Q: What does DFT (LDA) give for aluminum-site silicon (Si_{Al}) in aluminum telluride [I41md, no. 109] (1 in 12) (remark: doubtful)?
A: The net spin moment of the cell is 0.290 μB and the largest spin moment on one atom is 0.041 μB.

Task: estimate the DFT-PBEsol result for aluminum-site nickel (Ni_{Al}) in 3R-copper aluminum oxide (1 in 7).
Answer: net spin moment of the cell 1 μB and largest spin moment on one atom 0.916 μB

Q: What does PBEsol+D3(BJ) give for sulfur-site bismuth (Bi_{S}) (site 4 of 4) in wurtz-kesterite Ag2ZnSiS4 (1 in 16)?
A: The net spin moment of the cell is 1 μB and the largest spin moment on one atom is 0.200 μB.

Q: What does DFT-PBEsol give for sulfur-site chlorine (Cl_{S}) in CsAcS2 [R-3m, no. 166] (1 in 14) (remark: doubtful)?
A: The net spin moment of the cell is 0.130 μB and the largest spin moment on one atom is 0.006 μB.

Q: What does DFT-PBEsol give for germanium-site chromium (Cr_{Ge}) in ilmenite-type zinc metagermanate [R-3, no. 148] (1 in 8)?
A: The net spin moment of the cell is 2 μB and the largest spin moment on one atom is 1.965 μB.

Q: What does TM give for arsenic-site tin (Sn_{As}) in NaNiAsO4 [R-3, no. 148] (1 in 6)?
A: The net spin moment of the cell is 11 μB and the largest spin moment on one atom is 1.635 μB.

Q: What does DFT-PBEsol give for antimony-site tin (Sn_{Sb}) in In4P3Sb [P1, no. 1] (1 in 4) (remark: doubtful)?
A: The net spin moment of the cell is 0.389 μB and the largest spin moment on one atom is 0.052 μB.

Q: What does PBEsol+SOC give for oxygen-site phosphorus (P_{O}) (site 1 of 3) in Ba2Hf3O8 [C2/m, no. 12] (1 in 16)?
A: The net spin moment of the cell is 0.998 μB, the largest spin moment on one atom is 0.311 μB and the largest orbital moment on one atom, in size is 0.004 μB.